DFT results

Calculations on single K atom on freestanding 1H-WSe₂ monolayer with an Se divacancy formed by removing the top and bottom Se atoms of one column (adsorbed state, relaxed) with r2SCAN+rVV10 (remark: this method missed its lab check) yield a d_⊥ from the sheet mid-plane of 3.35 Å.
With r2SCAN+rVV10, we obtain for a single Ir adatom on suspended graphene with a Stone–Wales (55-77) defect (at its most stable site) (remark: the atom heals the defect) a d_⊥ from the sheet mid-plane of 2.05 Å, an atoms-in-molecules (AIM) charge on Ir of 0.10 e, a Hirshfeld magnetic moment of Ir of 1.02 μ_B, a total magnetic moment of 1 μ_B and a r_min(Ir–C) of 2.06 Å.
With r2SCAN+rVV10, we obtain for a single Mn adatom on suspended graphene with a tetravacancy made by removing one C atom and its three neighbours, each of its 6 edge atoms terminated by one H (at the saddle point for penetration through the sheet) a d_⊥ from the sheet mid-plane of 0.16 Å, an atoms-in-molecules (AIM) charge on Mn of 0.89 e, a Hirshfeld magnetic moment of Mn of 3.24 μ_B, a total magnetic moment of 3 μ_B, a r_min(Mn–C) of 2.04 Å and a sheet distortion energy (E_dist) of 0.98 eV.
Calculations on single Bi atom on a pristine 2D GaSe sheet, one monolayer thick and freestanding (adsorbed state, relaxed) with r2SCAN+rVV10 (remark: this method missed its lab check) yield a d_⊥ from the sheet mid-plane of 5.45 Å.
Calculations on single Au atom on freestanding 1H-phase MoSe₂ monolayer with both Se atoms removed from each of two neighbouring columns (adsorbed state, relaxed) with r2SCAN+rVV10 (remark: this method missed its lab check) yield a d_⊥ from the sheet mid-plane of 1.24 Å.
Calculations on one Zr atom on free-standing monolayer h-BN with a single B vacancy whose 3 rim atoms are replaced by O (at the saddle point for penetration through the sheet) with r2SCAN+rVV10 (remark: the highest hop lies on one face, not in the crossing) yield a d_⊥ from the sheet mid-plane of 1.88 Å, an atoms-in-molecules (AIM) charge on Zr of 1.02 e, a Hirshfeld magnetic moment of Zr of 1.63 μ_B, a total magnetic moment of 2 μ_B, a r_min(Zr–O) of 1.98 Å and a r_min(Zr–B) of 2.23 Å.
With r2SCAN+rVV10, we obtain for single V adatom on a free-standing pristine 1H-MoTe₂ monolayer (at the saddle point for penetration through the sheet) a d_⊥ from the sheet mid-plane of 2.39 Å, an atoms-in-molecules (AIM) charge on V of 0.85 e, a Hirshfeld magnetic moment of V of 2.56 μ_B, a total magnetic moment of 3 μ_B, a r_min(V–Te) of 2.49 Å and a r_min(V–Mo) of 2.57 Å.
With r2SCAN+rVV10, we obtain for a single Hf adatom on suspended graphene containing a triple vacancy (adsorbed state, relaxed) (remark: this method missed its lab check) a d_⊥ from the sheet mid-plane of 0.31 Å.